Simulation summary

With r2SCAN+rVV10, we obtain for a surface Rh atom (bonded to 9 Rh, and to Cl of the adsorbate; level with the adsorbate-free surface's top heavy atom; one of 4 alike) beside the adsorbed product of the step SiCl4 → SiCl3* + Cl* on bare Rh(111) (coverage 1.01 per nm²) (remark: the product may have lower forms) a shortest Rh-Rh bond distance of 2.63 angstrom, a longest Rh–Rh bond of 2.74 angstrom and a Rh(surface)-Cl(adsorbate) bond distance of 2.44 angstrom.